{"compound": "F_O in amorphous In-Ga-Zn-O (In:Ga:Zn = 1:4:1)", "system": "at the oxygen site bound to gallium at 1.81 and 1.87 Å and to zinc at 1.94 Å before defect formation", "method": "hybrid DFT (HSE06)", "remark": "a learned potential made the glass; not checked against measurements; one site in one model", "Fermi level, counted upwards from the conduction band minimum, at which the ion takes two electrons and parts into a neutral O vacancy and a distant ion (charge +1) [eV]": 0.25}
{"compound": "F on O's site in amorphous In-Ga-Zn oxide (In:Ga:Zn = 1:3:2)", "system": "at an O site originally bonded to Ga at 1.82 Å, Ga at 1.83 Å, Zn at 1.99 Å", "method": "HISS", "remark": "a learned potential made the glass; not checked against measurements; one site in one model", "Fermi level, counted upwards from the conduction band minimum, at which the ion takes two electrons and parts into a neutral O vacancy and a distant ion (charge +1) [eV]": -0.41}
{"compound": "Cl_O in amorphous In-Ga-Zn-O (In:Ga:Zn = 2:3:1)", "system": "original local environment of the O site: 1 Ga at 1.86 Å, 1 Zn at 2.05 Å, 2 In at 2.10 and 2.30 Å", "method": "hybrid DFT (HSE06)", "remark": "a learned potential made the glass; not checked against measurements; one site in one model", "Fermi level, counted upwards from the conduction band minimum, at which the ion takes two electrons and parts into a neutral O vacancy and a distant ion (charge +1) [eV]": 0.17}
{"compound": "F_O in amorphous In-Ga-Zn-O (In:Ga:Zn = 5:1:3)", "system": "O site with Zn–O = 2.06 Å and In–O = 2.09, 2.12, 2.46 Å before defect formation", "method": "hybrid DFT (HSE06)", "remark": "a learned potential made the glass; not checked against measurements; one site in one model", "Fermi level, counted upwards from the conduction band minimum, at which the ion takes two electrons and parts into a neutral O vacancy and a distant ion (charge +1) [eV]": 0.98}
{"compound": "F_O in amorphous In-Ga-Zn-O (In:Ga:Zn = 1:2:1)", "system": "O site originally coordinated by Ga (1.84 Å), Zn (1.92 Å) and In (2.10 Å)", "method": "DD-PBE0", "remark": "a learned potential made the glass; not checked against measurements; one site in one model; includes a lasting rearrangement of the glass", "Fermi level, counted upwards from the conduction band minimum, at which the ion takes two electrons and parts into a neutral O vacancy and a distant ion (charge +1) [eV]": 0.35}
{"compound": "Cl_O in low-density a-InGaZnO4 (5.53 g/cm³)", "system": "O site originally coordinated by Ga (1.86 Å), Zn (1.96 Å) and In (2.11 Å)", "method": "hybrid DFT (HSE06)", "remark": "a learned potential made the glass; not checked against measurements; one site in one model", "Fermi level, counted upwards from the conduction band minimum, at which the ion takes two electrons and parts into a neutral O vacancy and a distant ion (charge +1) [eV]": 0.56}
{"compound": "substitutional Cl on the O site in amorphous In-Zn-O (In:Zn = 1:2)", "system": "O site originally coordinated by two Zn at 1.96 and 2.03 Å and two In at 2.06 and 2.46 Å", "method": "hybrid DFT (HSE06)", "remark": "a learned potential made the glass; not checked against measurements; one site in one model; includes a lasting rearrangement of the glass", "Fermi level, counted upwards from the conduction band minimum, at which the ion takes two electrons and parts into a neutral O vacancy and a distant ion (charge +1) [eV]": 0.56}
{"compound": "substitutional F on the O site in amorphous In-Zn-O (In:Zn = 1:5)", "system": "O site originally coordinated by three Zn at 1.96, 1.98 and 2.00 Å and one In at 2.23 Å", "method": "DFT (r2SCAN)", "remark": "a learned potential made the glass; not checked against measurements; one site in one model", "Fermi level, counted upwards from the conduction band minimum, at which the ion takes two electrons and parts into a neutral O vacancy and a distant ion (charge +1) [eV]": 1.15}
{"compound": "F_O in amorphous In-Ga-Zn-O (In:Ga:Zn = 5:1:6)", "system": "at an O site with original In–O bond lengths of 2.14, 2.20 and 2.21 Å", "method": "hybrid DFT (HSE06)", "remark": "a learned potential made the glass; not checked against measurements; one site in one model", "Fermi level, counted upwards from the conduction band minimum, at which the ion takes two electrons and parts into a neutral O vacancy and a distant ion (charge +1) [eV]": 0.59}
{"compound": "substitutional F on the O site in amorphous In-Zn-O (In:Zn = 1:3)", "system": "O site originally coordinated by three Zn at 1.97, 1.99 and 2.06 Å and one In at 2.22 Å", "method": "HSE06 (relaxed in HSE06)", "remark": "a learned potential made the glass; not checked against measurements; one site in one model", "Fermi level, counted upwards from the conduction band minimum, at which the ion takes two electrons and parts into a neutral O vacancy and a distant ion (charge +1) [eV]": 0.97}
{"compound": "substitutional Cl on the O site in amorphous In-Ga-O (In:Ga = 1:2)", "system": "at the oxygen site bound to gallium at 1.84 and 1.88 Å and to indium at 2.17 Å before defect formation", "method": "HISS", "remark": "a learned potential made the glass; not checked against measurements; one site in one model; may include the glass's own relaxation", "Fermi level, counted upwards from the conduction band minimum, at which the ion takes two electrons and parts into a neutral O vacancy and a distant ion (charge +1) [eV]": 0.41}
{"compound": "Cl on O's site in amorphous Ga-Zn oxide (Ga:Zn = 5:1)", "system": "at an O site originally bonded to Ga at 1.79 Å, Ga at 1.88 Å, Ga at 1.91 Å", "method": "hybrid DFT (HSE06)", "remark": "a learned potential made the glass; not checked against measurements; one site in one model", "Fermi level, counted upwards from the conduction band minimum, at which the ion takes two electrons and parts into a neutral O vacancy and a distant ion (charge +1) [eV]": -0.83}